Simulation summary

the gas-phase dissociative ionization e⁻ + Si(O)H → SiH + O⁺ + 2 e⁻
functional: r²SCAN-D4//ωB97X-D3(BJ)
remark: not checked against measurements
thermochemical threshold Eth(0 K): 19.92 eV